At the MACE-MPA-0 (machine-learned potential) level, tungsten gallium phosphide (WGaP) (space group C2) ((001)-plane biaxial strain: +3%) shows an E_strained − E_unstrained of 16.28 meV per atom and an average in-plane stress (tensile positive) of 6.028 GPa.
According to MS-B86bl, Ru2Te3 (space group R-3) has a DOS within ~0.2 eV of E_F of 0.675 states/eV per atom.